Crystal, Symmetry, Theory, Result
CuK2Br5, #107, r²SCAN+rVV10, potassium electric field gradient (Vzz) 0.164 ×10²¹ V/m²; electric field gradient asymmetry η at the potassium nucleus 0.73; modulus of the potassium nuclear quadrupole coupling e²Qq/h 0.238 MHz; frequency of the uppermost K NQR line 0.129 MHz; copper electric field gradient (Vzz) -13.0 ×10²¹ V/m²; electric field gradient asymmetry η at the copper nucleus 0.00
ordered TiPtCuIn0.5Al0.5, #115, DFT (r2SCAN), minimum Pt–Al interatomic distance 2.62 Å; minimum Ti–Cu interatomic distance 2.62 Å; minimum Ti–Pt interatomic distance 2.62 Å; minimum Cu–In interatomic distance 2.77 Å
SnCuU, #194, DFT (r2SCAN), magnetic moment per atom 0.00 μ_B/atom
SrTe3O8, #15, r²SCAN + SOC, SOC-induced valence-band spin splitting 0.00 meV; spin-splitting parameter α of the valence band 0.00 eV Å; CB spin splitting 0.00 meV; spin-splitting strength α in the conduction band 0.00 eV Å